Relaxed structures from a DFT study of Cu on Ga's site next to O on As's site in GaAs (F-43m)

They can include metastable forms, forms that only their symmetry keeps from distorting, and reference structures, such as a clean host or a free molecule. Many lattices were held, and may come from another functional. Learned potentials proposed many of the starting structures, and made any amorphous part.

A supercell with the defect (31 As, 1 Cu, 31 Ga and 1 O atoms, charge -1), relaxed in r2SCAN:
64
Lattice="0 0 -11.3358 11.3362 0 0 0 -11.3362 0" pbc="T T T"
Ga 2.838 -2.826 -11.304
Ga 8.375 -8.63 -11.07
As 4.267 -1.388 -9.952
As 1.433 -9.921 -9.914
As 4.335 -7.17 -9.925
As 9.904 -7.1 -9.884
As 1.394 -4.27 -9.916
As 7.075 -4.237 -9.929
As 9.825 -1.326 -9.94
O 7.404 -9.612 -9.6
Ga 8.379 -11.074 -8.625
Ga 5.934 -8.63 -8.629
Ga 0.029 -8.49 -8.493
Ga 2.883 -5.698 -8.506
Ga 8.503 -5.636 -8.501
Ga 5.625 -2.804 -8.545
Ga 11.298 -2.778 -8.517
Ga 2.86 -0.036 -8.528
As 4.34 -9.932 -7.17
As 7.064 -1.326 -7.179
As 9.907 -9.881 -7.097
As 1.443 -7.08 -7.074
As 7.119 -7.1 -7.101
As 4.269 -4.25 -7.087
As 9.92 -4.223 -7.084
As 1.412 -1.402 -7.087
Ga 5.668 -11.334 -5.663
Ga 11.319 -11.333 -5.685
Ga 2.884 -8.513 -5.699
Ga 0.006 -5.651 -5.662
Ga 5.658 -5.691 -5.689
Ga 2.835 -2.832 -5.676
Ga 8.487 -2.778 -5.706
Ga 8.511 -8.49 -5.639
As 1.405 -9.919 -4.263
As 7.088 -4.27 -4.274
As 4.25 -1.42 -4.251
As 9.917 -1.402 -4.256
As 7.09 -9.92 -4.235
As 4.271 -7.098 -4.249
As 9.93 -7.079 -4.226
As 1.426 -4.249 -4.242
Ga 2.849 -11.304 -2.818
Ga 5.634 -8.539 -2.802
Ga 11.305 -8.512 -2.784
Ga 2.835 -5.685 -2.833
Ga 8.498 -5.697 -2.784
Ga 5.7 -2.826 -2.83
Ga 11.328 -2.832 -2.834
Ga 8.476 -0.036 -2.808
As 4.283 -9.954 -1.385
As 1.419 -7.098 -1.397
As 4.242 -4.247 -1.426
As 9.917 -4.25 -1.399
As 1.417 -1.42 -1.418
As 7.052 -1.387 -1.401
As 9.834 -9.932 -1.328
As 7.079 -7.17 -1.333
Cu 5.423 -0.252 -0.245
Ga 0.005 -11.334 -0.001
Ga 2.866 -8.539 -0.034
Ga 5.657 -5.67 -0.011
Ga 11.315 -5.691 -0.01
Ga 8.458 -2.804 -0.043

A supercell with the defect (31 As, 1 Cu, 31 Ga and 1 O atoms, charge -1), relaxed in HSE06:
64
Lattice="0 0 -11.3358 11.3362 0 0 0 -11.3362 0" pbc="T T T"
Ga 2.834 -2.83 -11.299
Ga 8.373 -8.631 -11.066
As 1.432 -9.92 -9.916
As 4.336 -7.171 -9.925
As 9.902 -7.101 -9.883
As 1.391 -4.273 -9.912
As 7.076 -4.236 -9.928
As 4.255 -1.396 -9.942
As 9.825 -1.326 -9.938
O 7.404 -9.611 -9.6
Ga 8.377 -11.071 -8.627
Ga 5.937 -8.631 -8.631
Ga 0.03 -8.492 -8.493
Ga 2.886 -5.699 -8.506
Ga 8.505 -5.634 -8.499
Ga 5.625 -2.804 -8.543
Ga 11.298 -2.778 -8.515
Ga 2.858 -0.035 -8.526
As 4.341 -9.929 -7.172
As 7.067 -1.326 -7.18
As 9.905 -9.882 -7.099
As 1.443 -7.08 -7.075
As 7.121 -7.101 -7.102
As 4.27 -4.251 -7.086
As 9.921 -4.223 -7.083
As 1.412 -1.402 -7.086
Ga 11.318 -11.333 -5.686
Ga 2.885 -8.512 -5.698
Ga 0.007 -5.654 -5.662
Ga 5.661 -5.691 -5.69
Ga 2.836 -2.832 -5.675
Ga 8.489 -2.778 -5.706
Ga 5.667 0.001 -5.665
Ga 8.511 -8.492 -5.638
As 1.402 -9.917 -4.266
As 7.092 -4.273 -4.277
As 4.25 -1.42 -4.251
As 9.918 -1.402 -4.256
As 7.088 -9.92 -4.236
As 4.271 -7.093 -4.25
As 9.929 -7.08 -4.225
As 1.425 -4.248 -4.243
Ga 2.846 -11.302 -2.822
Ga 5.632 -8.537 -2.803
Ga 11.305 -8.511 -2.783
Ga 2.836 -5.68 -2.831
Ga 8.499 -5.699 -2.782
Ga 5.705 -2.83 -2.834
Ga 11.329 -2.832 -2.832
Ga 8.478 -0.035 -2.81
As 4.272 -9.946 -1.396
As 1.418 -7.094 -1.397
As 9.918 -4.251 -1.398
As 4.244 -4.244 -1.424
As 1.417 -1.42 -1.418
As 7.061 -1.396 -1.412
As 9.832 -9.929 -1.327
As 7.079 -7.172 -1.332
Cu 5.422 -0.255 -0.246
Ga 2.865 -8.537 -0.036
Ga 5.659 -5.67 -0.009
Ga 11.314 -5.692 -0.007
Ga 8.461 -2.804 -0.044
Ga 0.003 0.001 -0.001

A supercell with the defect (31 As, 1 Cu, 31 Ga and 1 O atoms, charge -1), relaxed in PBEsol:
64
Lattice="0 0 -11.3358 11.3362 0 0 0 -11.3362 0" pbc="T T T"
Ga 2.834 -2.832 -11.301
Ga 8.371 -8.634 -11.063
As 4.264 -1.383 -9.957
As 1.435 -9.92 -9.915
As 4.336 -7.17 -9.921
As 9.903 -7.1 -9.883
As 1.39 -4.273 -9.914
As 7.073 -4.233 -9.931
As 9.822 -1.323 -9.941
O 7.397 -9.62 -9.607
Ga 8.375 -11.069 -8.628
Ga 5.94 -8.635 -8.632
Ga 0.031 -8.491 -8.493
Ga 2.886 -5.698 -8.503
Ga 8.503 -5.632 -8.501
Ga 5.624 -2.801 -8.547
Ga 11.296 -2.777 -8.517
Ga 2.858 -0.035 -8.524
As 4.342 -9.932 -7.172
As 7.063 -1.324 -7.182
As 9.907 -9.88 -7.097
As 1.443 -7.08 -7.072
As 7.121 -7.1 -7.101
As 4.27 -4.247 -7.087
As 9.92 -4.222 -7.084
As 1.412 -1.403 -7.086
Ga 11.32 -11.332 -5.684
Ga 2.886 -8.514 -5.699
Ga 0.006 -5.652 -5.662
Ga 5.657 -5.693 -5.691
Ga 2.835 -2.833 -5.674
Ga 8.487 -2.777 -5.708
Ga 5.669 0.001 -5.662
Ga 8.511 -8.491 -5.637
As 1.405 -9.918 -4.263
As 7.09 -4.273 -4.278
As 9.918 -1.402 -4.255
As 7.09 -9.92 -4.233
As 4.272 -7.099 -4.247
As 9.931 -7.079 -4.225
As 1.427 -4.249 -4.241
As 4.25 -1.421 -4.249
Ga 2.849 -11.304 -2.819
Ga 5.636 -8.537 -2.8
Ga 11.305 -8.512 -2.783
Ga 2.836 -5.685 -2.833
Ga 8.501 -5.698 -2.782
Ga 5.703 -2.831 -2.834
Ga 11.33 -2.833 -2.833
Ga 8.481 -0.034 -2.809
As 4.285 -9.958 -1.383
As 1.421 -7.099 -1.396
As 4.242 -4.244 -1.426
As 9.917 -4.247 -1.398
As 1.418 -1.42 -1.417
As 7.047 -1.383 -1.404
As 9.832 -9.929 -1.326
As 7.083 -7.17 -1.332
Cu 5.413 -0.264 -0.256
Ga 0.005 -11.334 0
Ga 2.868 -8.537 -0.032
Ga 5.657 -5.67 -0.01
Ga 11.313 -5.693 -0.011
Ga 8.457 -2.801 -0.045

A supercell with the defect (31 As, 1 Cu, 31 Ga and 1 O atoms, charge -1), relaxed in RPBE:
64
Lattice="0 0 -11.3358 11.3362 0 0 0 -11.3362 0" pbc="T T T"
Ga 2.843 -2.817 -11.291
Ga 8.362 -8.641 -11.09
As 1.434 -9.92 -9.914
As 4.329 -7.167 -9.923
As 9.893 -7.107 -9.894
As 1.395 -4.271 -9.913
As 7.073 -4.234 -9.931
As 4.277 -1.368 -9.946
As 9.825 -1.333 -9.941
O 7.357 -9.66 -9.647
Ga 8.367 -11.095 -8.637
Ga 5.914 -8.641 -8.641
Ga 0.023 -8.493 -8.499
Ga 2.883 -5.699 -8.504
Ga 8.5 -5.637 -8.505
Ga 5.62 -2.807 -8.543
Ga 11.295 -2.78 -8.52
Ga 2.853 -0.035 -8.516
As 4.336 -9.93 -7.167
As 7.062 -1.333 -7.178
As 9.897 -9.889 -7.108
As 1.438 -7.083 -7.076
As 7.111 -7.107 -7.111
As 4.268 -4.25 -7.084
As 9.919 -4.226 -7.086
As 1.408 -1.407 -7.083
Ga 11.317 -11.328 -5.688
Ga 2.883 -8.513 -5.699
Ga 0.004 -5.655 -5.664
Ga 5.66 -5.694 -5.691
Ga 2.834 -2.832 -5.671
Ga 8.485 -2.78 -5.71
Ga 5.666 -0.001 -5.659
Ga 8.506 -8.494 -5.645
As 1.408 -9.919 -4.261
As 7.093 -4.271 -4.274
As 9.921 -1.406 -4.261
As 7.089 -9.921 -4.234
As 4.269 -7.095 -4.247
As 9.929 -7.084 -4.23
As 1.426 -4.251 -4.242
As 4.25 -1.422 -4.241
Ga 2.858 -11.297 -2.808
Ga 5.632 -8.535 -2.804
Ga 11.306 -8.513 -2.786
Ga 2.84 -5.676 -2.829
Ga 8.501 -5.7 -2.786
Ga 5.715 -2.819 -2.823
Ga 11.332 -2.832 -2.835
Ga 8.488 -0.035 -2.815
As 4.301 -9.954 -1.367
As 1.421 -7.095 -1.399
As 9.92 -4.25 -1.401
As 4.246 -4.233 -1.422
As 1.421 -1.419 -1.417
As 7.059 -1.368 -1.391
As 9.837 -9.929 -1.333
As 7.081 -7.167 -1.339
Cu 5.494 -0.189 -0.174
Ga 0.006 -11.335 0
Ga 2.864 -8.534 -0.035
Ga 5.656 -5.668 -0.012
Ga 11.313 -5.694 -0.009
Ga 8.461 -2.807 -0.048
